Ta2Si (ditantalum silicide) in I4/mcm, No. 140, off-stoichiometric, +0.2 at.% Si by r2SCAN + dilute-defect thermodynamics (remark: this method missed its lab check on diffusion in compounds) → effective activation energy at 300 °C of diffusion by the Ta vacancy, formation plus migration (in the basal plane) 4.90 eV, effective activation energy at 300 °C of diffusion by the divacancy, formation plus migration (in the basal plane) 7.72 eV, effective activation energy at 300 °C of diffusion by the Ta interstitial, formation plus migration (in the basal plane) 9.90 eV
TaSi2 in P6222, 0.2 at.% excess Si by PBEsol + dilute-defect thermodynamics (remark: the same calculation in r2SCAN missed its lab check on diffusion in compounds; a lower path may exist) → effective activation energy at 300 °C of diffusion by the Ta vacancy, formation plus migration (along c) 5.28 eV, effective activation energy at 300 °C of diffusion by the Si antisite-vacancy pair, formation plus migration (along c) 4.52 eV, effective activation energy at 300 °C of diffusion by the divacancy, formation plus migration (along c) 5.93 eV, effective activation energy at 300 °C of diffusion by the Ta interstitial, formation plus migration (along c) 9.65 eV